DFT results

[r²SCAN+rVV10] amorphous SiO2, one CH4 molecule, at one cell's lowest site, centred 3.24 Å from the nearest atom of the undisturbed glass, closest contact H to O 2.65 Å, at rest (remark: a learned potential made the glass): 13th largest harmonic wavenumber of the guest species with the host immobilized = 100 cm^-1